Hf2Pd2Ag2InAl (P-4m2) by r²SCAN => colour parameter L* 71, a* 9, colour coordinate b* 3, CIELAB chroma 9
Li2PdPtH6 (R-3) by r²SCAN => reflectivity for light of wavelength 450 nm 67 %, reflectivity for light of wavelength 550 nm 52 %, reflectivity for light of wavelength 633 nm 42 %, reflectivity for light of wavelength 650 nm 44 %
GaAlSeS (P3m1) by r2SCAN+rVV10 => elastic stiffness C11 111 GPa, elastic stiffness C12 30.0 GPa, elastic stiffness C13 11.1 GPa, elastic stiffness C33 30.4 GPa, elastic stiffness C44 8.4 GPa, elastic stiffness C14 4.9 GPa
MgNiTi2O6 (R3) by r2SCAN+U => Vzz(Mg) 0.32 ×10²¹ V/m², EFG asymmetry (Mg) 0.00, magnitude of the Mg quadrupole coupling constant 1.54 MHz, position of the highest-frequency peak in the magnesium NQR spectrum 0.461 MHz, Vzz(Ni) 0.056 ×10²¹ V/m², EFG asymmetry (Ni) 0.00
Nb6Mn5Fe intermetallic (Immm) by r²SCAN => elastic stiffness C11 348 GPa, elastic stiffness C12 129 GPa, elastic stiffness C13 192 GPa, elastic stiffness C22 413 GPa, elastic stiffness C23 130 GPa, elastic stiffness C33 346 GPa
Ba6PSe2I3 (C2/m) by r2SCAN+rVV10 => Vzz(P) 0.80 ×10²¹ V/m², EFG asymmetry (P) 0.08, Vzz(Se) 1.55 ×10²¹ V/m², EFG asymmetry (Se) 0.04
PtZnAl intermetallic (Cmcm) by r²SCAN => N_5d(EF) of Pt in states/(eV·Pt atom) 0.16, N_3d(EF) of Zn in states/(eV·Zn atom) 0.011, N_3p(EF) of Al in states/(eV·Al atom) 0.30
CaLaPd2Pt6B2 (P6/mmm) by r²SCAN => colour parameter L* 79, a* 3, colour coordinate b* 4, CIELAB chroma 5
C8H16I4O4U (P21/c) by r2SCAN+rVV10 => shortest H–C bond length 1.09 Å, shortest C–O bond length 1.42 Å, shortest U–O bond length 2.36 Å, shortest U–I bond length 2.98 Å
BaPdCu2 intermetallic (R3m) by r²SCAN => colour parameter L* 74, a* 3, colour coordinate b* -2, CIELAB chroma 3
Ti8MnAl2 (Immm) by r²SCAN => ρλ product along the least favorable axis 88.0 ×10⁻¹⁶ Ω m²
HgZnS2 (mercury zinc sulfide) (Pmn21) by r²SCAN => Vzz(Zn) -0.99 ×10²¹ V/m², EFG asymmetry (Zn) 0.59, magnitude of the Zn quadrupole coupling constant 2.91 MHz, position of the highest-frequency peak in the zinc NQR spectrum 0.822 MHz
C21H15N3O (P-1) by r2SCAN+rVV10 => ΔE(VB1–VB2) 0.01 eV
Zr2Sb (zirconium antimonide) (C2/m) by r²SCAN => mean atomic volume 22.7 Å3/atom
Ca4Pt3Bi8 intermetallic (P-4m2) by r2SCAN+rVV10 => imaginary dielectric function ε2 (interband only) at 3 eV 6.6, imaginary dielectric function ε2 (interband only) at 5 eV 6.6
Sc3Te2Se2 (C2/m) by r2SCAN+rVV10 => bulk modulus K 52 GPa
KNa2ZnF5 (potassium sodium zinc fluoride) (Immm) by r²SCAN => mh* along a 0.80 mₑ, hole effective mass along the b axis 8.6 mₑ
K2Cr(CO3)(PO4) (P21/m) by r2SCAN+U => P 3p electron count per atom (filled states) 1.1, occupied P 3p band center relative to the valence band maximum -5.40 eV, O 2p electron count per atom (filled states) 5.0, occupied O 2p band center relative to the valence band maximum -3.18 eV
K5HF4 (C2/m) by r²SCAN => shortest K–F bond length 2.65 Å, shortest K–H bond length 2.72 Å
TiRh8Sn2 intermetallic (Immm) by r²SCAN => Re(ε) at 633 nm -10, imaginary permittivity ε″ at 633 nm 33
Ni2SbAs (Pbcm) by r²SCAN => mean atomic volume 15.6 Å3/atom
Ba2Pd4Ge3Bi (P-4m2) by r²SCAN => computed band gap including spin-orbit coupling 0.00 eV
Li2YBiS4 (lithium yttrium bismuth sulfide) (P2/m) by r²SCAN => Y 4d electron count per atom (filled states) 1.8, Bi 6s electron count per atom (filled states) 2.0, occupied Bi 6s band center relative to the valence band maximum -9.72 eV, Bi 6p electron count per atom (filled states) 2.1, S 3p electron count per atom (filled states) 4.9, occupied S 3p band center relative to the valence band maximum -2.19 eV
Ba3FeN3 (barium iron nitride) (P63/m) by r²SCAN => average Bader volume of Ba 29.4 Å³, average Bader volume of Fe 14.2 Å³, average Bader volume of N 17.6 Å³
BaScSn intermetallic (P4/nmm) by r²SCAN => mean atoms-in-molecules (AIM) charge on Ba 1.14 e, mean atoms-in-molecules (AIM) charge on Sc 1.29 e, mean atoms-in-molecules (AIM) charge on Sn -2.42 e
SmFeB4 (samarium iron boride) (Pbam) by r²SCAN => bulk modulus K 189 GPa
C3H9NO3S (P212121) by r2SCAN+rVV10 shifted to the HSE06 gap => lowest photon energy with direct absorption coefficient α_dir ≥ 1 μm⁻¹ 7.88 eV, computed onset energy in excess of the band gap Eg 0.25 eV, lowest photon energy with direct absorption coefficient α_dir ≥ 10 μm⁻¹ 8.64 eV, α_direct at λ = 589 nm 0.00 per μm, η_max of an ideal 0.5 μm thick solar cell (direct transitions only) 0.0 %
CuBF4 (cuprous tetrafluoroborate) (P21/c) by HSE => computed direct gap Eg^dir 3.45 eV, computed band gap including spin-orbit coupling 3.38 eV
Nb4ZnSi (niobium zinc silicide) (P4/mcc) by r²SCAN => bulk modulus K 185 GPa
La6ZrO12 (lanthanum zirconium oxide) (R-3) by r²SCAN => O 2p electron count per atom (filled states) 4.7, centroid of the occupied O 2p PDOS (EF = 0) -1.42 eV
BaZn2Ti2O7 (Imm2) by r²SCAN => mean atomic volume 12.6 Å3/atom
Rb2K2HgP2 (rubidium potassium mercury phosphide) (R-3m) by r2SCAN+rVV10 => formation energy from the elements -0.47 eV atom⁻¹